compound; symmetry; method; formation energy [eV per atom]
AgCuNiSn; Pmm2; PET-OMat-S (machine-learned potential); 0.02